Crystal; Space group; Theory; Formation energy [eV/atom]
Al2As3Ga; Imm2; GGA-PBEsol; -0.39